third oxidation transition state of the In-As bond in the InAs model cluster In(OH)2(H2O)-AsH2 with aqueous H2O2, 4 further explicit waters, etchant at 1 mol/L, multistep oxidation; at this point: In-As breaks by B3LYP-D4/C-PCM (remark: the vibrations don't confirm a saddle) -> In–As_LG distance (LG: leaving group) 3.286 angstrom, magnitude of the imaginary wavenumber 26 cm-1